formula & space group & case & method & electron band mass [m0] \\
\hline
spinel CdIn2O4 & Fd-3m & - & DFT-PBE & 0.15 \\
AsSbI6 & R3 & sheet, 2 layers & PBE+D3(BJ) & 0.35 \\